Computed values

With DFT (PBEsol), we obtain for Cd4ZnSe4S (space group I-4) an onset of the high-absorption region (α ≥ 10/μm) of 2.411 eV, a 589 nm reflectivity of 24.53 %, a RI at 589 nm of 2.913, an imaginary refractive index (589 nm) of 0.357, a RI at 193 nm of 1.978 and an imaginary refractive index (193 nm) of 1.594. Calculations on α-silver aluminate with DFT (PBEsol) yield an onset of the high-absorption region (α ≥ 10/μm) of 2.831 eV, a 589 nm reflectivity of 21.37 %, a RI at 589 nm of 2.719, an imaginary refractive index (589 nm) of 0.000, a RI at 193 nm of 0.929 and an imaginary refractive index (193 nm) of 0.832. With GW (G0W0 from r2SCAN), we obtain for MgAs3P (space group Pc) an onset of the high-absorption region (α ≥ 10/μm) of 2.197 eV, a 589 nm reflectivity of 34.40 %, a RI at 589 nm of 3.798, an imaginary refractive index (589 nm) of 0.370, a RI at 193 nm of 1.863 and an imaginary refractive index (193 nm) of 2.713. Calculations on VAg3S3Se (space group R3m) with DFT (PBEsol) yield an onset of the high-absorption region (α ≥ 10/μm) of 1.432 eV, a 589 nm reflectivity of 27.18 %, a RI at 589 nm of 2.985, an imaginary refractive index (589 nm) of 0.719, a RI at 193 nm of 1.974 and an imaginary refractive index (193 nm) of 1.094. Calculations on copper(I) nitrate (space group R-3c) with DFT (PBEsol) yield an onset of the high-absorption region (α ≥ 10/μm) of 0.782 eV, a 589 nm reflectivity of 53.54 %, a RI at 589 nm of 1.334, an imaginary refractive index (589 nm) of 2.457, a RI at 193 nm of 1.500 and an imaginary refractive index (193 nm) of 0.671. With MS-PBEl, we obtain for PtTiZrHfS8 (space group P2/m) an onset of the high-absorption region (α ≥ 10/μm) of 1.370 eV, a 589 nm reflectivity of 37.48 %, a RI at 589 nm of 4.015, an imaginary refractive index (589 nm) of 0.733, a RI at 193 nm of 2.046 and an imaginary refractive index (193 nm) of 1.575. With DFT (r2SCAN), we obtain for Lu4Y3LaO12 (space group Pm) an onset of the high-absorption region (α ≥ 10/μm) of 5.419 eV, a 589 nm reflectivity of 12.54 %, a RI at 589 nm of 2.097, an imaginary refractive index (589 nm) of 0.000, a RI at 193 nm of 2.714 and an imaginary refractive index (193 nm) of 0.756. With DFT (r2SCAN), we obtain for BaTiAs2O8 (space group P-3) an onset of the high-absorption region (α ≥ 10/μm) of 3.802 eV, a 589 nm reflectivity of 11.54 %, a RI at 589 nm of 2.029, an imaginary refractive index (589 nm) of 0.000, a RI at 193 nm of 2.178 and an imaginary refractive index (193 nm) of 0.771.